Simulation summary

With GGA-PBE, we obtain for Hf2MoN4Nb (P3m1, no. 156) a formation enthalpy of -1.00 eV/atom.

With MACE-MPA-0 (machine-learned potential), we obtain for N2OSnTi2 (I4mm, no. 107) a formation enthalpy of -1.26 eV/atom.

With r²SCAN, we obtain for tetrataenite (FeNi) (P4/mmm symmetry prior to optimization) (remark: doubtful: it includes the strain energy of another functional's geometry) a formation enthalpy of -0.10 eV/atom.

With PET-MAD-S 1.6 (machine-learned potential), we obtain for Al2Mo3Nb3 (Pmm2, no. 25) a formation enthalpy of -0.25 eV/atom.

With optB86b-vdW, we obtain for HfO4V (Pmc2_1, no. 26) (remark: doubtful: it includes the strain energy of another functional's geometry) a formation enthalpy of -2.98 eV/atom.

Calculations on Al3N8V3 (P-6, no. 174) with SevenNet-l3i5 (machine-learned potential) yield a formation enthalpy of -0.90 eV/atom.

Calculations on ordered InGa0.5Al0.5S3 (Cm, no. 8) with MACE-MPA-0+D3(BJ) (machine-learned potential) yield a formation enthalpy of -0.79 eV/atom.

Calculations on GaInS3 (P6_3/mmc, no. 194) with GGA-PBEsol yield a formation enthalpy of -0.53 eV/atom.